{"formula": "RuWNiCuAl₄", "sg": "No. 42", "xc": "vdW-DF", "remark": "doubtful: it includes the strain energy of another functional's geometry", "mixing enthalpy with respect to Pmmm Ru₂NiCuAl₄ and Pmmm W₂NiCuAl₄ [meV atom⁻¹]": 16.46}